Computed values

crystal	space group	case	method	remark	result
tetragonal (P42/nmc) HfO2 with Ba on 3.12% of the cation sites and compensating vacancies on 1.56% of the O sites	-	clamped to the polar phase's (111) plane at -3% biaxial strain, in its own lowest orientation, one quasi-random Hf31BaO63 cell	DFT-r2SCAN	not checked against measurements; the tetragonal cell is distorted, and is tetragonal only on average	tr(ε$_∞$)/3 4.68
H migration at Ir(111) (toward the bulk)	-	H areal density 1.7 nm⁻², initial state: most stable subsurface site ≤ 2.15 Å deep, final state: most stable site 2.15–4.3 Å deep, no tunneling	RPBE + harmonic transition-state theory on rescaled rev-vdW-DF2 geometries and vibrations	-	log10 k (k in s⁻¹) at 200 °C 9.3; log10 k (k in s⁻¹) at 300 °C 10.0; log10 k (k in s⁻¹) at 400 °C 10.5
N-decorated O vacancy near the interface of amorphous SiO$_2$ on amorphous InGaZnO$_4$	-	1.6 Å into the a-SiO$_2$ from interface 1	DFT-HSE06	one site in one model; this method missed its lab check	isotropic hyperfine coupling constant A$_{iso}$ of the 14N nucleus with the most spin density, charge state 0 29.0 MHz
ordered Ge$_{0.25}$Si$_{0.75}$	P$\bar{4}$m2, No. 115	Fe substituting for Si, at the 2g position of the ordered alloy, a site surrounded by 2 Si and 2 Ge atoms at 2.38 Å on average	DFT-r2SCAN	this charge state isn't settled	Fe–Si nearest-neighbour bond length for charge -1 2.36 Å; off-centre displacement of the Fe atom at charge -1 0.03 Å
an interstitial N2 molecule in amorphous In-Ga-Zn oxide (In:Ga:Zn = 4:1:1)	-	at a site beside a void where it rests at charge 0 as an N2 molecule, with N bonded to In at 2.41 Å, and N bonded to no metal, Fermi level at the conduction band minimum, against N2 gas	DFT-r2SCAN	a learned potential made the glass; not checked against measurements; without dispersion; one site in one model	E^f (q = 0) 0.75 eV
Si(111) surface with each topmost Si atom capped by one OH	-	O atom (in ClMoO2; bonded to Mo; accepting an H bond from O; one of 2 alike) of the adsorbed product of the step O-H* + MoO2Cl2 → O-MoO2Cl* + HCl, adsorbed at a surface density of 0.87 × 10¹⁴ per cm²	r2SCAN on r2SCAN+rVV10 geometries	an idealized termination; the product may have lower forms	ground-state Bader charge of O -0.83 e
monolayer of BN atop a polar Ga$_2$Se$_3$ monolayer isostructural with α-In$_2$Se$_3$	-	√7×√7 on √3×√3 cells, rotated by 11°, the polar layer strained to fit, as the polar layer's dipole switches from away from BN to toward it	rev-vdW-DF2 with spin-orbit coupling	not checked against measurements	change in the BN valence band edge measured from the polar layer's valence band edge -1.051 eV; variation of the average electric potential at the BN atomic positions, measured from the corresponding polar-layer average 1.016 V
Ni$_2$Si	Pnma, No. 62	isolated 0.35 nm thick (001) slab, conduction along [010] at 300 K, partitioned by atomic-sphere projection weights, slab of 6 atomic layers cleaved to leave Ni 0.64 Å above the underlying Si plane on each face	DFT-r2SCAN	-	layer-resolved ballistic conductance fraction (layer 1 from the top, Ni plane) 22.4 %; layer-resolved ballistic conductance fraction (layer 2 from the top, Si plane) 4.7 %; layer-resolved ballistic conductance fraction (layer 3 from the top, Ni plane) 22.8 %
gas-phase dissociative electron attachment e⁻ + TiCp(OMe)3 → Ti(OMe)3⁻ + Cp	-	-	r2SCAN-D4//ωB97X-D3(BJ)	not checked against measurements	0 K thermochemical limit for the reaction 3.12 eV
amorphous Si3N4 with 4.3 F and 4.3 NH per nm²	-	etch step (*N)3SiF + HF(g) + HF(g) → (*N)2SiF2 + *NH + HF(g) (HF breaking the Si-N back bond, with a second HF as the proton's relay), at the Si that starts bonded to F at 1.58, N at 1.73, N at 1.77 and N at 1.80 Å, whose 1.80 Å bond breaks, 1.16 nm² cell	r2SCAN+rVV10	one patch of a glass that a learned potential made; one site of one small amorphous model; the surface is metastable, as it has a lower form	Hirshfeld (stockholder) charge of the reacting silicon atom in the activated complex 0.56 e
gaseous SnCl2(OH)	-	name: dichloro(hydroxo)tin	ωB97M-V//ωB97X-D3(BJ)	-	Cl 3p weight in the hole orbital created by vertical ionization 30 %; Sn 5s weight in the hole orbital created by vertical ionization 30 %; Sn 5p weight in the hole orbital created by vertical ionization 23 %; O 2p weight in the hole orbital created by vertical ionization 12 %; vacated-MO fraction outside the free atoms' occupied AO shells (vertical ionization) 5 %; RMS radius of the orbital vacated by vertical ionization 2.0 Å
MoO2Cl2 adsorbed on hydroxylated anatase TiO2(001), with 4.7 terminal OH per nm²	-	coverage 0.78 per nm², intact	rev-vdW-DF2//r2SCAN+rVV10	not checked against measurements; distant slab atoms move, so it may depend on the cell's size; the real surface's reconstruction is left out	adsorption energy E$_{ads}$ (negative = exothermic) -0.88 eV
a-InGaZnO$_4$ (low density, 4.75 g/cc)	-	O atom (bonded to 2 In and 1 Zn at 1.90 to 2.14 Å), defect-free quenched configuration #1	LAK on r2SCAN geometries	such values missed their lab check; a learned potential made the glass	electric quadrupole coupling constant C_Q of the O-17 nucleus 4.42 MHz
diamond (C)	-	Zn diffusing interstitially, path: the lowest for long-range travel, charge +2	DFT-HSE06	the same calculation in r2SCAN missed its lab check	lowest principal value of the elastic dipole difference, saddle point minus orientation-averaged ground state (positive = expansive) -19.5 eV; intermediate principal value of the saddle-point elastic dipole tensor relative to the orientation-averaged ground state (positive = expansive) 14.7 eV; largest eigenvalue of ΔP$_{ij}$ = P$_{ij}$(saddle) − ⟨P$_{ij}$(ground state)⟩ averaged over orientations (positive for lattice expansion) 14.7 eV
bare (010) surface of NiSi (space group Pnma, b < a and b < c)	-	surface Si atom (bonded to 4 Ni and Si, and to O of the adsorbate; level with the adsorbate-free surface's top heavy atom) beside intact adsorbed MoOCl4, adsorbed at a surface density of 0.89 × 10¹⁴ per cm²	r2SCAN ΔSCF on r2SCAN+rVV10 geometries	its lab check passed, but had no case like this; the thin slab distorts; the surface is metastable, as it has a lower form; at best metastable, as a reacted form is lower	Si 2p3/2 XPS peak position on a Fermi-referenced binding-energy scale calibrated with one measured line 99.79 eV; Si 2p3/2 core-level shift with respect to the substrate line 0.23 eV; initial-state term of ΔE$_B$(Si 2p3/2) relative to the substrate line -0.01 eV; relaxation contribution to the Si 2p3/2 chemical shift with respect to the substrate peak 0.24 eV
cation-codoped polar orthorhombic Hf$_{0.5}$Zr$_{0.5}$O$_2$ containing Al (12.5% of cation sites) and Ta (12.5% of cation sites)	-	unstressed, one Hf$_{12}$Zr$_{12}$Al$_4$Ta$_4$O$_{64}$ special quasi-random structure, single-domain, long axis labelled 1, positive 3 along the polarization relative to the fluorite parent phase	r2SCAN+rVV10	not checked against measurements	C$_{44}$ 77 GPa; C$_{55}$ 54 GPa; C$_{66}$ 98 GPa